Simulation summary

With r2SCAN meta-GGA, we obtain for Sn4PbGe3Se2Te6 (Pm) (remark: doubtful: it includes the strain energy of another functional's geometry) an excess enthalpy over a mechanical mixture of R3m Sn2Ge2SeTe3 and R3m Sn2Pb2SeTe3 of 2.674 meV/atom.